Simulation summary

Crystal, Space group, Method, Result
B1 La1 Pt3, No. 99, DFT-r2SCAN, "plasma frequency ωp 3.60 eV; vF,rms 8.43 ×10⁵ m/s; λ × ρ0 32.8 ×10⁻¹⁶ Ω m²"
Cu1 Ga3 Zr2, No. 194, DFT-r2SCAN, "plasma frequency ωp 3.18 eV; vF,rms 3.65 ×10⁵ m/s; λ × ρ0 18.7 ×10⁻¹⁶ Ω m²; smallest intraband plasma frequency 2.87 eV; largest principal plasma frequency 3.73 eV; product of resistivity and electron mean free path along the most favourable axis 13.5 ×10⁻¹⁶ Ω m²"
In12 Ni1 Sc4, No. 229, DFT-r2SCAN, "plasma frequency ωp 2.98 eV; vF,rms 4.57 ×10⁵ m/s; λ × ρ0 28.7 ×10⁻¹⁶ Ω m²"
As2 Ge1 Sc6 Te3, No. 12, DFT-r2SCAN, "plasma frequency ωp 3.42 eV; vF,rms 5.20 ×10⁵ m/s; λ × ρ0 22.8 ×10⁻¹⁶ Ω m²; smallest intraband plasma frequency 2.60 eV; largest principal plasma frequency 3.87 eV; product of resistivity and electron mean free path along the most favourable axis 17.9 ×10⁻¹⁶ Ω m²"
Si1 Sr4 Zn3, No. 25, DFT-r2SCAN, "plasma frequency ωp 2.65 eV; vF,rms 3.59 ×10⁵ m/s; λ × ρ0 27.8 ×10⁻¹⁶ Ω m²; smallest intraband plasma frequency 1.25 eV; largest principal plasma frequency 3.38 eV; product of resistivity and electron mean free path along the most favourable axis 18.3 ×10⁻¹⁶ Ω m²"
Ca2 Ge3 Ir4 Ta1, No. 115, DFT-r2SCAN, "plasma frequency ωp 2.70 eV; vF,rms 2.96 ×10⁵ m/s; λ × ρ0 22.7 ×10⁻¹⁶ Ω m²; smallest intraband plasma frequency 1.34 eV; largest principal plasma frequency 3.17 eV; product of resistivity and electron mean free path along the most favourable axis 16.5 ×10⁻¹⁶ Ω m²"
Mg4 Rh5 V1, No. 123, DFT-r2SCAN, "plasma frequency ωp 4.15 eV; vF,rms 4.33 ×10⁵ m/s; λ × ρ0 13.8 ×10⁻¹⁶ Ω m²; smallest intraband plasma frequency 2.97 eV; largest principal plasma frequency 4.63 eV; product of resistivity and electron mean free path along the most favourable axis 11.3 ×10⁻¹⁶ Ω m²"
Bi1 Ni5 Sc12, No. 71, DFT-r2SCAN, "plasma frequency ωp 1.64 eV; vF,rms 1.62 ×10⁵ m/s; λ × ρ0 33.9 ×10⁻¹⁶ Ω m²; smallest intraband plasma frequency 1.41 eV; largest principal plasma frequency 1.86 eV; product of resistivity and electron mean free path along the most favourable axis 30.5 ×10⁻¹⁶ Ω m²"
Pt2 Rh1 Zn1, No. 123, DFT-r2SCAN, "plasma frequency ωp 6.46 eV; vF,rms 5.69 ×10⁵ m/s; λ × ρ0 7.36 ×10⁻¹⁶ Ω m²; smallest intraband plasma frequency 6.16 eV; largest principal plasma frequency 6.60 eV; product of resistivity and electron mean free path along the most favourable axis 7.23 ×10⁻¹⁶ Ω m²"
Ag1 Mg14 Sc1, No. 123, DFT-r2SCAN, "plasma frequency ωp 4.08 eV; vF,rms 6.36 ×10⁵ m/s; λ × ρ0 19.8 ×10⁻¹⁶ Ω m²; smallest intraband plasma frequency 4.00 eV; largest principal plasma frequency 4.23 eV; product of resistivity and electron mean free path along the most favourable axis 18.5 ×10⁻¹⁶ Ω m²"
Co6 La12 Mg1, No. 204, DFT-r2SCAN, "plasma frequency ωp 1.88 eV; vF,rms 2.09 ×10⁵ m/s; λ × ρ0 32.2 ×10⁻¹⁶ Ω m²; spin polarization of the current 1 %"
Ca1 In4 Rh2 Y1, No. 38, DFT-r2SCAN, "plasma frequency ωp 4.17 eV; vF,rms 5.54 ×10⁵ m/s; λ × ρ0 16.4 ×10⁻¹⁶ Ω m²; smallest intraband plasma frequency 3.83 eV; largest principal plasma frequency 4.41 eV; product of resistivity and electron mean free path along the most favourable axis 14.2 ×10⁻¹⁶ Ω m²"
Ba2 Pd1 Sn2, No. 12, DFT-r2SCAN, "plasma frequency ωp 2.10 eV; vF,rms 3.99 ×10⁵ m/s; λ × ρ0 46.6 ×10⁻¹⁶ Ω m²; smallest intraband plasma frequency 1.00 eV; largest principal plasma frequency 3.10 eV; product of resistivity and electron mean free path along the most favourable axis 21.6 ×10⁻¹⁶ Ω m²"
Ni4Pd5Pt2, C2/m, DFT-r2SCAN, "plasma frequency ωp 4.41 eV; vF,rms 3.72 ×10⁵ m/s; λ × ρ0 12.3 ×10⁻¹⁶ Ω m²; smallest intraband plasma frequency 4.29 eV; largest principal plasma frequency 4.62 eV; product of resistivity and electron mean free path along the most favourable axis 11.9 ×10⁻¹⁶ Ω m²"
Cu2TaS4, P-42m, r²SCAN+rVV10, "plasma frequency ωp 1.54 eV; vF,rms 2.19 ×10⁵ m/s; λ × ρ0 48.6 ×10⁻¹⁶ Ω m²; smallest intraband plasma frequency 1.43 eV; largest principal plasma frequency 1.59 eV; product of resistivity and electron mean free path along the most favourable axis 47.7 ×10⁻¹⁶ Ω m²"
Pd1 Pt2 Zr1, No. 123, DFT-r2SCAN, "plasma frequency ωp 2.54 eV; vF,rms 5.62 ×10⁵ m/s; λ × ρ0 53.8 ×10⁻¹⁶ Ω m²; smallest intraband plasma frequency 2.50 eV; largest principal plasma frequency 2.62 eV; product of resistivity and electron mean free path along the most favourable axis 47.6 ×10⁻¹⁶ Ω m²"